DFT results

BeZnSeTe in Pmm2, +1.5% uniaxial strain along [001], other dimensions held
functional: rMS-RPBEl
total energy per atom referenced to zero strain: 1.578 meV per atom
applied uniaxial stress (σ > 0 for tension): 1.408 GPa

ordered Zn0.75Cd0.25S0.25Se0.5Te0.25 in P1, #1, +0.8% uniaxial strain parallel to [001]
functional: PBEsol
total energy per atom referenced to zero strain: 0.319 meV per atom
applied uniaxial stress (σ > 0 for tension): 0.532 GPa

Bi2Se3 in P21/m, #11, -1.5% isotropic strain within the (100) plane
functional: PET-MAD-S 1.6 (machine-learned potential)
total energy per atom referenced to zero strain: 2.638 meV per atom
average in-plane normal stress (+ tensile, − compressive): -0.892 GPa

CuGe3NiO8 in Cm, #8, -1.5% isotropic strain within the (100) plane
functional: PET-OMat-S (machine-learned potential)
total energy per atom referenced to zero strain: 5.772 meV per atom
average in-plane normal stress (+ tensile, − compressive): -5.865 GPa

ordered InAs0.75Sb0.25 in R3m, #160, -1.5% (0001) biaxial strain, out-of-plane dimension fixed
functional: r2SCAN
total energy per atom referenced to zero strain: 5.631 meV per atom
average in-plane normal stress (+ tensile, − compressive): -2.065 GPa

Be3Se4Zn in P-43m, #215, +1.5% isotropic strain within the (110) plane
functional: r2SCAN
total energy per atom referenced to zero strain: 4.124 meV per atom
average in-plane normal stress (+ tensile, − compressive): 2.399 GPa

MgAg2SiTe4 in I-42m, -3% biaxial strain in the (100) plane, other dimensions held
functional: MACE-MPA-0 (machine-learned potential)
total energy per atom referenced to zero strain: 15.35 meV per atom
average in-plane normal stress (+ tensile, − compressive): -2.718 GPa

CdPb6Se7 in I4/mmm, #139, +0.5% isotropic strain within the (110) plane
functional: r2SCAN
total energy per atom referenced to zero strain: 0.557 meV per atom
average in-plane normal stress (+ tensile, − compressive): 0.609 GPa

Zn5S4Te in P3m1, -3% uniaxial strain along [1-100], other dimensions held
functional: r2SCAN
total energy per atom referenced to zero strain: 7.139 meV per atom
applied uniaxial stress (σ > 0 for tension): -3.645 GPa

Ba2SrAs2 in P-3m1, +0.75% biaxial strain in the (0001) plane
functional: r2SCAN
total energy per atom referenced to zero strain: 0.736 meV per atom
average in-plane normal stress (+ tensile, − compressive): 0.435 GPa

A15 V3Pt in Pm-3n, -0.75% uniaxial strain along [110]
functional: MEAM (force field)
total energy per atom referenced to zero strain: 0.327 meV per atom
applied uniaxial stress (σ > 0 for tension): -1.000 GPa

orthorhombic tridymite (O2Si) in C2221, #20, -3% [001] uniaxial strain, lateral dimensions fixed
functional: LDA
total energy per atom referenced to zero strain: 3.232 meV per atom
applied uniaxial stress (σ > 0 for tension): -2.011 GPa

CsSe4TlY2 in P-6m2, #187, +0.5% uniaxial strain parallel to [0001]
functional: MS-B86bl
total energy per atom referenced to zero strain: 0.141 meV per atom
applied uniaxial stress (σ > 0 for tension): 0.259 GPa

HSY in P-6m2, #187, +1.6% (11-20) biaxial strain, out-of-plane dimension fixed
functional: PBEsol
total energy per atom referenced to zero strain: 5.379 meV per atom
average in-plane normal stress (+ tensile, − compressive): 3.712 GPa

phenacite-type Ge3N4, under +1.2% shear between [1-100] and [11-20]
functional: MACE-MPA-0 (machine-learned potential)
total energy per atom referenced to zero strain: 0.260 meV per atom
τ: 0.557 GPa

NbP2 in C2/m, #12, +2.4% uniaxial strain parallel to [010]
functional: AM05
total energy per atom referenced to zero strain: 6.360 meV per atom
applied uniaxial stress (σ > 0 for tension): 5.562 GPa

AuCa2P2Pt in P-6m2, #187, +3% isotropic strain within the (001) plane
functional: SevenNet-0 (machine-learned potential)
total energy per atom referenced to zero strain: 7.093 meV per atom
average in-plane normal stress (+ tensile, − compressive): 1.822 GPa

Al4P2AsSb in Amm2, +1.5% biaxial strain in the (001) plane, other dimensions held
functional: LDA
total energy per atom referenced to zero strain: 5.186 meV per atom
average in-plane normal stress (+ tensile, − compressive): 2.405 GPa

Pt5Rh in C2/m, #12, +2.4% uniaxial strain parallel to [100]
functional: SevenNet-0 (machine-learned potential)
total energy per atom referenced to zero strain: 2.334 meV per atom
applied uniaxial stress (σ > 0 for tension): 2.044 GPa

Ge2N4Si in Imma, #74, -1.5% isotropic strain within the (001) plane
functional: r2SCAN
total energy per atom referenced to zero strain: 6.541 meV per atom
average in-plane normal stress (+ tensile, − compressive): -7.671 GPa

Sr3Al2As4 in C2/c, +1.5% biaxial strain in the (100) plane
functional: PET-OMat-S (machine-learned potential)
total energy per atom referenced to zero strain: 3.135 meV per atom
average in-plane normal stress (+ tensile, − compressive): 1.181 GPa

InSbS3 in C2/m, +0.5% biaxial strain in the (100) plane
functional: LDA
total energy per atom referenced to zero strain: 0.388 meV per atom
average in-plane normal stress (+ tensile, − compressive): 0.533 GPa

Ge2PbTe3 in Cm, #8, +2% (001) biaxial strain, out-of-plane dimension fixed
functional: SevenNet-0 (machine-learned potential)
remark: doubtful: it relaxed to a cell whose proportions differ from the given one's by over 8%
total energy per atom referenced to zero strain: 8.609 meV per atom
average in-plane normal stress (+ tensile, − compressive): 1.054 GPa

K2O4RbRe in I-4, #82, +0.8% isotropic strain within the (001) plane
functional: SevenNet-0 (machine-learned potential)
total energy per atom referenced to zero strain: 0.396 meV per atom
average in-plane normal stress (+ tensile, − compressive): 0.379 GPa